{"formula": "tetragonal K2PdCl4(100) on top of cubic GaAs(111)B", "xc": "r²SCAN+rVV10", "work of separation [J/m²]": 0.231, "shortest distance across [Å]": 2.40, "interface dipole [eV]": -1.76}
{"formula": "tetragonal RbAlF4(001) on top of SiC(110) [F-43m]", "xc": "r²SCAN+rVV10", "work of separation [J/m²]": 0.147, "shortest distance across [Å]": 3.21, "interface dipole [eV]": -0.289}
{"formula": "RuAl(110) coating on AlF3(10−10)", "xc": "r²SCAN+rVV10", "spacing [Å]": 2.14}
{"formula": "orthorhombic InGaN2(010) [wurtzite (10-10)] with a fcc Pd(111) overlayer, coincidence cell 3", "xc": "r²SCAN+rVV10 with HSE06 band edges", "remark": "this method failed a lab check: a barrier's change between two metals on one substrate", "electron barrier [eV]": 0.518, "hole barrier [eV]": 1.08}
{"formula": "1L-SnSb2Te4/1L-ZrS3", "xc": "HSE06 with r²SCAN's spin-orbit shift", "calculated lower sheet's gap [eV]": 2.01, "calculated upper sheet's gap [eV]": 0.585}
{"formula": "P63/mmc Pt2B(0001) on P-3m1 SnSe2(0001)", "xc": "r²SCAN+rVV10", "shortest distance across [Å]": 2.39, "interface dipole [eV]": 0.129}
{"formula": "AlAs0.6875P0.3125/Al0.4375Ga0.5625As on GaAs(001)", "xc": "HSE06 + SOC", "electron barrier from the first layer into the second [eV]": 0.426, "hole barrier from the first layer into the second [eV]": -0.440, "calculated first layer's gap [eV]": 1.93, "calculated second layer's gap [eV]": 1.92}
{"formula": "rock-salt MgO(100) on top of tetragonal SnF4(001)", "xc": "r²SCAN+rVV10", "work of separation [J/m²]": 0.388, "shortest distance across [Å]": 2.20, "interface dipole [eV]": -1.75}
{"formula": "HfO2(010) [Pbca] on top of trigonal CaSb2O6(10-12), coincidence cell 2", "xc": "r²SCAN+rVV10", "work of separation [J/m²]": 1.86, "shortest distance across [Å]": 1.92, "interface dipole [eV]": -0.388}
{"formula": "tetragonal TiSb2(112) on top of rhombohedral Ti5Al2C3(0001)", "xc": "r²SCAN+rVV10", "work of separation [J/m²]": 3.14, "shortest distance across [Å]": 2.70, "contact potential [eV]": -0.312}
{"formula": "cubic MgAl2O4(100)/tetragonal ZnGa2Se4(001) stack, coincidence cell 2", "xc": "r²SCAN+rVV10 with HSE06 band edges", "valence offset (film less substrate) [eV]": -3.55, "conduction offset (film less substrate) [eV]": 1.29}
{"formula": "Mg2InSbO6", "sg": "#146", "xc": "G0W0 from r²SCAN, before the exciton", "calculated band gap by G0W0, before the exciton [eV]": 4.79}
{"formula": "cubic CdSe(110) on top of tetragonal CsAuCl3(112)", "xc": "r²SCAN+rVV10", "work of separation [J/m²]": 0.368, "shortest distance across [Å]": 2.74, "interface dipole [eV]": 0.237}
{"formula": "cubic BaS(100) on top of rhombohedral BaNiF6(10-10)", "xc": "r²SCAN+rVV10", "work of separation [J/m²]": 1.43, "shortest distance across [Å]": 2.48, "interface dipole [eV]": -3.13}
{"formula": "trigonal MgBe2N2(10-11)/hexagonal WSe2(0001) stack, coincidence cell 2", "xc": "r²SCAN+rVV10 with HSE06 band edges", "valence offset (film less substrate) [eV]": 0.362, "conduction offset (film less substrate) [eV]": 4.37}
{"formula": "Zr2CdIn3", "sg": "#65", "xc": "DFT-r2SCAN", "bulk modulus [GPa]": 92}
{"formula": "1L-SbI3/1L-BiTeBr", "xc": "r²SCAN+rVV10", "binding energy [meV/Å²]": 9.00, "spacing [Å]": 3.57, "interface dipole [eV]": -0.0273}
{"formula": "cubic TaN(100) on top of cubic ScPtSb(100)", "xc": "r²SCAN+rVV10", "remark": "this method failed a lab check: work of separation", "work of separation [J/m²]": 1.87}
{"formula": "interface of GaSb with InAs0.75Sb0.25, strained to GaSb (001)", "xc": "HSE06 + SOC", "electron barrier from the first layer into the second [eV]": -0.828, "hole barrier from the first layer into the second [eV]": 0.297, "calculated first layer's gap [eV]": 0.589, "calculated second layer's gap [eV]": 0.0587}
{"formula": "B2 PrMg(110) on top of orthorhombic Ca3GeO(121)", "xc": "r²SCAN+rVV10", "remark": "this method failed a lab check: work of separation", "work of separation [J/m²]": 1.05}
{"formula": "cubic BaS(100) on top of tetragonal BaTiO3(100)", "xc": "r²SCAN+rVV10", "work of separation [J/m²]": 0.738, "shortest distance across [Å]": 2.37, "interface dipole [eV]": -1.08}
{"formula": "hexagonal AlN(0001)B with a tetragonal CoSn2(100) overlayer, coincidence cell 2", "xc": "r²SCAN+rVV10 with HSE06 band edges", "remark": "this method failed a lab check: a barrier's change between two metals on one substrate", "electron barrier [eV]": 2.69, "hole barrier [eV]": 2.95}
{"formula": "orthorhombic Ti6Ge5(010) on top of hexagonal AlN(10-10)", "xc": "r²SCAN+rVV10", "remark": "this method failed a lab check: work of separation", "work of separation [J/m²]": 1.85}
{"formula": "zircon-type HfSiO4(100)/tetragonal NbO2(100) stack", "xc": "r²SCAN+rVV10 with HSE06 band edges", "valence offset (film less substrate) [eV]": -3.63, "conduction offset (film less substrate) [eV]": 2.14}